Formula; Symmetry; System; Method; Specific surface energy [J/m^2]
hexagonal BaGa3(10-11) surface; P63/mmc; 7.3 Å slab; DFT-PBEsol; 0.6